Computed values

[HSE06, with the vacuum from r2SCAN+rVV10] (0001)-oriented O1-NiO2 surface: HSE06 ionisation potential (IP) = 9.39 eV, E_vac − E_C (HSE06) = 6.91 eV
[HSE06, with the vacuum from r2SCAN] (001)-oriented Cs2NiO2 surface (space group I4/mmm, No. 139), against: water: HSE06 ionisation potential (IP) = 4.22 eV, E_vac − E_C (HSE06) = 0.01 eV
[HSE06, with the vacuum from r2SCAN] (001)-oriented Mg2HgF6 surface (space group C2/m, No. 12): HSE06 ionisation potential (IP) = 9.38 eV, E_vac − E_C (HSE06) = 4.73 eV
[HSE06, with the vacuum from r2SCAN] (001)-oriented BaHfN2 surface (space group P4/nmm, No. 129), against: water: HSE06 ionisation potential (IP) = 2.41 eV, E_vac − E_C (HSE06) = 0.10 eV
[HSE06, with the vacuum from r2SCAN] (001)-oriented La4Ti3O9S3 surface (space group P4/nmm, No. 129), against: water: HSE06 ionisation potential (IP) = 6.53 eV, E_vac − E_C (HSE06) = 4.44 eV